Calculations on Ge hopping along Si⁰-Si³⁺-O at a Si(110)/SiO2 interface, model D (entry 12: Si-Si 2.36 Å, Si-O-Si 127°) with HSE06 yield a formation energy (reference: atom in c-Si) of 2.16 eV, a hop reaction energy (EFS − EIS) of 3.84 eV and a hopping barrier of 3.93 eV. Calculations on P moving from Si³⁺ to Si⁴⁺ across the 146° Si-O-Si linkage (no. 18) in model D of a thick SiO2-on-Si(001) interface with -3.0% applied strain with PET-MAD (a learned potential) yield a formation energy (reference: atom in c-Si) of 4.54 eV and a hop reaction energy (EFS − EIS) of -0.0814 eV. Calculations on the Si jump along O-Si⁴⁺-O around site 28 (Si-O-Si bond angles of 148° and 127°) in Si(111)/SiO2 interface model A strained by -1.0% with HSE06 yield a formation energy (reference: atom in c-Si) of 3.16 eV and a hopping barrier of 1.90 eV. Calculations on the C atom moving along the interfacial Si(II)–O–Si(IV) linkage (across 26, 159° Si–O–Si angle) in Si(001)/SiO2 with interface roughness with HSE06 (VASP, on relaxed structures) yield a formation energy (reference: atom in c-Si) of 4.10 eV, a hop reaction energy (EFS − EIS) of -0.261 eV and a hopping barrier of 0.0353 eV. With PET-MAD (a learned potential), we obtain for As migrating along the Si⁰–Si³⁺–O path at the Si(111)/SiO2 interface (model A, entry 13, Si–Si distance 2.34 Å, Si–O–Si angle 133°) under -9.5% strain a formation energy (reference: atom in c-Si) of 2.44 eV and a hop reaction energy (EFS − EIS) of 2.11 eV. With r²SCAN (VASP, relaxed, arrangements: 3), we obtain for Si(001)–SiO2 interface model B with As migrating via Si³⁺–O–Ge_Si (substitutional Ge at a Si³⁺ position, crossing no. 6, θ(Si–O–Si) = 137°) a formation energy (reference: atom in c-Si) of 4.13 eV and a hop reaction energy (EFS − EIS) of -0.554 eV. With PET-MAD (a learned potential), we obtain for Al hopping along Si⁰-Si²⁺-O at a rough Si(001)/SiO2 interface (entry 55: Si-Si 2.44 Å, Si-O-Si 160°) a formation energy (reference: atom in c-Si) of 1.47 eV and a hop reaction energy (EFS − EIS) of 0.092 eV.